Calculated properties

gaseous Ru(dmbd)(CO)3, name: tricarbonyl(2,3-dimethylbutadiene)ruthenium by G0W0@ωB97X-D3(BJ)//ωB97X-D3(BJ) (remark: not checked against measurements) => IE of occupied level 19, numbered from the top with degenerate levels merged 20.2 eV, IE of occupied level 20, numbered from the top with degenerate levels merged 21.7 eV, IE of occupied level 21, numbered from the top with degenerate levels merged 22.9 eV, IE of occupied level 22, numbered from the top with degenerate levels merged 24.1 eV, IE of occupied level 23, numbered from the top with degenerate levels merged 26.3 eV, IE of occupied level 24, numbered from the top with degenerate levels merged 34.5 eV
gaseous Hf(MeCp)Me(OMe), name: methoxo(methyl)(methylcyclopentadienyl)hafnium by G0W0@ωB97X-D3(BJ)//ωB97X-D3(BJ) (remark: not checked against measurements) => IE of occupied level 19, numbered from the top with degenerate levels merged 21.7 eV, IE of occupied level 20, numbered from the top with degenerate levels merged 22.5 eV, IE of occupied level 21, numbered from the top with degenerate levels merged 23.9 eV, IE of occupied level 22, numbered from the top with degenerate levels merged 27.0 eV, IE of occupied level 23, numbered from the top with degenerate levels merged 29.9 eV, IE of occupied level 24, numbered from the top with degenerate levels merged 39.1 eV
gaseous HfCl4(NHMe2), name: tetrachloro(dimethylamine)hafnium by G0W0@ωB97X-D3(BJ)//ωB97X-D3(BJ) (remark: not checked against measurements) => IE of occupied level 19, numbered from the top with degenerate levels merged 29.9 eV
gaseous Ir(EtCp)(cod), name: (1,5-cyclooctadiene)(ethylcyclopentadienyl)iridium by G0W0@ωB97X-D3(BJ)//ωB97X-D3(BJ) (remark: not checked against measurements) => IE of occupied level 19, numbered from the top with degenerate levels merged 16.8 eV, IE of occupied level 20, numbered from the top with degenerate levels merged 17.7 eV, IE of occupied level 21, numbered from the top with degenerate levels merged 17.8 eV, IE of occupied level 22, numbered from the top with degenerate levels merged 18.1 eV, IE of occupied level 23, numbered from the top with degenerate levels merged 19.0 eV, IE of occupied level 24, numbered from the top with degenerate levels merged 20.4 eV
gaseous IrCp(C4H6), name: (butadiene)(cyclopentadienyl)iridium by G0W0@ωB97X-D3(BJ)//ωB97X-D3(BJ) (remark: not checked against measurements) => IE of occupied level 19, numbered from the top with degenerate levels merged 20.3 eV, IE of occupied level 20, numbered from the top with degenerate levels merged 22.6 eV, IE of occupied level 21, numbered from the top with degenerate levels merged 25.4 eV, IE of occupied level 22, numbered from the top with degenerate levels merged 27.3 eV
gaseous MoCl4(thf)2, name: tetrachlorobis(tetrahydrofuran)molybdenum by G0W0@ωB97X-D3(BJ)//ωB97X-D3(BJ) (remark: not checked against measurements) => IE of occupied level 19, numbered from the top with degenerate levels merged 13.0 eV, IE of occupied level 20, numbered from the top with degenerate levels merged 13.1 eV, IE of occupied level 21, numbered from the top with degenerate levels merged 13.4 eV, IE of occupied level 22, numbered from the top with degenerate levels merged 13.5 eV, IE of occupied level 23, numbered from the top with degenerate levels merged 13.9 eV, IE of occupied level 24, numbered from the top with degenerate levels merged 14.6 eV
gaseous InMe(NiPr2), name: (diisopropylamido)(methyl)indium by G0W0@ωB97X-D3(BJ)//ωB97X-D3(BJ) (remark: not checked against measurements) => IE of occupied level 19, numbered from the top with degenerate levels merged 19.1 eV, IE of occupied level 20, numbered from the top with degenerate levels merged 21.5 eV, IE of occupied level 21, numbered from the top with degenerate levels merged 22.1 eV, IE of occupied level 22, numbered from the top with degenerate levels merged 22.5 eV, IE of occupied level 23, numbered from the top with degenerate levels merged 23.7 eV, IE of occupied level 24, numbered from the top with degenerate levels merged 23.8 eV
gaseous FeF2(CO)3, name: tricarbonyldifluoroiron by G0W0@ωB97X-D3(BJ)//ωB97X-D3(BJ) (remark: not checked against measurements) => IE of occupied level 19, numbered from the top with degenerate levels merged 17.0 eV, IE of occupied level 20, numbered from the top with degenerate levels merged 17.6 eV, IE of occupied level 21, numbered from the top with degenerate levels merged 18.0 eV, IE of occupied level 22, numbered from the top with degenerate levels merged 20.6 eV, IE of occupied level 23, numbered from the top with degenerate levels merged 33.7 eV, IE of occupied level 24, numbered from the top with degenerate levels merged 36.8 eV
gaseous Rh(MeCp)(CO)2, name: dicarbonyl(methylcyclopentadienyl)rhodium by G0W0@ωB97X-D3(BJ)//ωB97X-D3(BJ) (remark: not checked against measurements) => IE of occupied level 19, numbered from the top with degenerate levels merged 18.7 eV, IE of occupied level 20, numbered from the top with degenerate levels merged 21.7 eV, IE of occupied level 21, numbered from the top with degenerate levels merged 22.9 eV, IE of occupied level 22, numbered from the top with degenerate levels merged 24.2 eV, IE of occupied level 23, numbered from the top with degenerate levels merged 27.3 eV, IE of occupied level 24, numbered from the top with degenerate levels merged 34.3 eV
gaseous RhS2, name: rhodium disulfide by G0W0@ωB97X-D3(BJ)//ωB97X-D3(BJ) (remark: not checked against measurements; a ground state's spin is unsure; a species has a lower, rearranged form) => IE of occupied level 19, numbered from the top with degenerate levels merged 21.8 eV
gaseous TaCl4(NHMe), name: tetrachloro(methylamido)tantalum by G0W0@ωB97X-D3(BJ)//ωB97X-D3(BJ) (remark: not checked against measurements) => IE of occupied level 19, numbered from the top with degenerate levels merged 27.9 eV
gaseous Al(NEt2)2, name: bis(diethylamido)aluminium by G0W0@ωB97X-D3(BJ)//ωB97X-D3(BJ) (remark: not checked against measurements) => IE of occupied level 19, numbered from the top with degenerate levels merged 18.6 eV, IE of occupied level 20, numbered from the top with degenerate levels merged 19.0 eV, IE of occupied level 21, numbered from the top with degenerate levels merged 20.6 eV, IE of occupied level 22, numbered from the top with degenerate levels merged 22.7 eV, IE of occupied level 23, numbered from the top with degenerate levels merged 24.1 eV, IE of occupied level 24, numbered from the top with degenerate levels merged 27.1 eV
gaseous MoCl3(OEt), name: trichloro(ethoxo)molybdenum by G0W0@ωB97X-D3(BJ)//ωB97X-D3(BJ) (remark: not checked against measurements) => IE of occupied level 19, numbered from the top with degenerate levels merged 21.4 eV, IE of occupied level 20, numbered from the top with degenerate levels merged 24.6 eV, IE of occupied level 21, numbered from the top with degenerate levels merged 25.0 eV, IE of occupied level 22, numbered from the top with degenerate levels merged 31.3 eV
gaseous Ir(iPr-amd), name: (N,N'-diisopropylacetamidinato)iridium by G0W0@ωB97X-D3(BJ)//ωB97X-D3(BJ) (remark: not checked against measurements) => IE of occupied level 19, numbered from the top with degenerate levels merged 18.8 eV, IE of occupied level 20, numbered from the top with degenerate levels merged 20.3 eV, IE of occupied level 21, numbered from the top with degenerate levels merged 22.3 eV, IE of occupied level 22, numbered from the top with degenerate levels merged 23.5 eV, IE of occupied level 23, numbered from the top with degenerate levels merged 23.7 eV, IE of occupied level 24, numbered from the top with degenerate levels merged 25.0 eV
gaseous CoCp(CO)(N2), name: carbonyl(cyclopentadienyl)(dinitrogen)cobalt by G0W0@ωB97X-D3(BJ)//ωB97X-D3(BJ) (remark: not checked against measurements; a ground state's spin is unsure) => IE of occupied level 19, numbered from the top with degenerate levels merged 27.3 eV, IE of occupied level 20, numbered from the top with degenerate levels merged 34.2 eV, IE of occupied level 21, numbered from the top with degenerate levels merged 34.4 eV
gaseous Cu(nacnac)(PH3), name: (N,N'-dimethyl-2,4-pentanediiminato)(phosphine)copper by G0W0@ωB97X-D3(BJ)//ωB97X-D3(BJ) (remark: not checked against measurements) => IE of occupied level 19, numbered from the top with degenerate levels merged 14.9 eV, IE of occupied level 20, numbered from the top with degenerate levels merged 15.3 eV, IE of occupied level 21, numbered from the top with degenerate levels merged 15.7 eV, IE of occupied level 22, numbered from the top with degenerate levels merged 16.5 eV, IE of occupied level 23, numbered from the top with degenerate levels merged 17.8 eV, IE of occupied level 24, numbered from the top with degenerate levels merged 20.6 eV